Computed values

crystal  system  method  remark  quadrupole coupling C_Q of ¹⁷O [MHz]
amorphous InGaZnO4 cooled from the melt at 3 K/ps  O atom (bonded to 2 In, 1 Ga and 1 Zn at 1.95 to 2.29 Å), defect-free, melt-quenched sample 7  HSE06 on r²SCAN geometries  such values missed their lab check; a learned potential made the glass  -1.86